DFT results

Compound; Symmetry; System; Theory; Calculated band-gap energy [eV]
Sr2CuWO6; C2/m; -; HSE06; 3.16
C4H4As8; P2_1/c; at a pressure of 2 GPa; rVV10; 0.00